We ran HSE06 on a (11-20)-oriented surface of rhombohedral Ni2MoSi3 (R3m) (thickness t = 7.5 Å) and found that its density of states within about 0.2 eV of the Fermi level is 0.434 states/eV per atom.
When a (100)-oriented surface of monoclinic Ag3AuBa3 (C2/m) (thickness t = 11.2 Å) is calculated with HSE06, the density of states within about 0.2 eV of the Fermi level is 0.510 states/eV per atom.